DFT (PBE) run on indium aluminum gallium selenide In₂AlGaSe₆ (P1) finished: calculated band gap = 0.82 eV